Calculated properties

- RhO2 on an InAlP2(110) substrate: r2SCAN meta-GGA interface energy -4.92 J/m²
- tetragonal HgCdTe2(100) [zincblende (110)]/cubic InSb(110) heterojunction, fit 2: r2SCAN+rVV10 with dielectric-dependent hybrid r2SCAN band edges (remark: not checked against measurements) valence offset (film less substrate) -0.52 eV, conduction offset (film less substrate) -0.08 eV
- hexagonal AuSn(10-11)/c-BN(110) interface: r2SCAN+rVV10 shortest distance across 2.28 Å, interface dipole 0.01 eV
- cubic ZnSe2(110)/cubic Gd2O3(110) heterojunction: r2SCAN+rVV10 with HSE06 band edges (remark: 4f levels left out) valence offset (film less substrate) 2.09 eV, conduction offset (film less substrate) -1.65 eV
- fcc Ag(111) on trigonal ZrS2(0001): r2SCAN+rVV10 with HSE06 band edges (remark: this method failed a lab check: a barrier's change between two metals on one substrate) electron barrier 0.21 eV, hole barrier 1.46 eV
- cubic RuAl(110)/monoclinic VS4(11-1) interface: r2SCAN+rVV10 shortest distance across 2.17 Å, interface dipole 0.06 eV
- cubic YP(100)/γ-Bi2MoO6(110) interface: r2SCAN+rVV10 (remark: this method failed a lab check: work of separation) work of separation 0.87 J/m²
- tetragonal TaAs(103) on cubic SiGe(110): r2SCAN+rVV10 with HSE06 band edges (remark: this method failed a lab check: a barrier's change between two metals on one substrate) electron barrier 0.80 eV, hole barrier 0.21 eV
- Sb on amorphous Al2O3: r2SCAN meta-GGA (remark: a learned potential made the glass; this method failed a lab check: effective work function on HfO₂) effective work function 4.403 eV
- orthorhombic BiVO4(010)/perovskite YScO3(110) heterojunction: r2SCAN+rVV10 with HSE06 band edges valence offset (film less substrate) -0.31 eV, conduction offset (film less substrate) -3.06 eV
- I4/mmm Sr3Ti2O7(001) on P63mc InN(10-10): r2SCAN+rVV10 with HSE06 band edges valence offset (film less substrate) -1.05 eV, conduction offset (film less substrate) 1.72 eV
- Si-terminated La2SiO5(010) (X1 oxyorthosilicate structure) with a Re(0001) overlayer: r2SCAN+rVV10 with HSE06 band edges electron barrier 2.24 eV
- Pd2Ge on a Si(100) substrate: r2SCAN with HSE06 band edges electron barrier 0.55 eV, hole barrier 0.57 eV
- B2 TiRe(111) on orthorhombic Sn2S3(001): r2SCAN+rVV10 with HSE06 band edges (remark: this method failed a lab check: a barrier's change between two metals on one substrate) electron barrier 0.38 eV, hole barrier 0.84 eV
- a-Nd2O3/3C-SiC interface: dielectric-dependent PBE0 (remark: a learned potential made the glass; this method failed its lab check; 4f levels left out) calculated insulator gap 4.953 eV
- Nb2Se3 on a GaN(0001) substrate: r2SCAN with HSE06 band edges (remark: this method failed its lab check) electron barrier -0.05 eV, hole barrier 3.20 eV
- I4/mmm WSi2(001) on I4/mmm Sr4As2O(001): r2SCAN+rVV10 with HSE06 band edges (remark: this method failed a lab check: a barrier's change between two metals on one substrate) electron barrier 0.28 eV, hole barrier 1.47 eV
- PdRu on amorphous HfSiO4: r2SCAN meta-GGA (remark: a learned potential made the glass) work function of the parted electrode 4.612 eV, unrelaxed work of separation 0.709 J/m²
- delafossite PtCoO2(01-12)/half-Heusler NbFeSb(110) interface: r2SCAN+rVV10 (remark: this method failed a lab check: work of separation) work of separation 3.00 J/m²
- P4/nmm HfSiS(001) on R-3 ZnGeO3(0001): r2SCAN+rVV10 shortest distance across 2.51 Å, interface dipole -0.69 eV
- tetragonal ZrO2(100)/α-SnWO4(010) heterojunction: r2SCAN+rVV10 with HSE06 band edges valence offset (film less substrate) -2.16 eV, conduction offset (film less substrate) 1.76 eV
- Pm-3n Nb3Sn(111) on I4/mmm Bi2O2Se(101): r2SCAN+rVV10 (remark: this method failed a lab check: work of separation) work of separation 2.86 J/m²
- KBr(110) (rock salt structure) with a Tl(0001) overlayer: r2SCAN+rVV10 with HSE06 band edges electron barrier 2.17 eV
- Fd-3m HfMo2(111) on P-1 CaGe2O5(010): r2SCAN+rVV10 with HSE06 band edges (remark: this method failed a lab check: a barrier's change between two metals on one substrate) electron barrier 0.26 eV, hole barrier 4.41 eV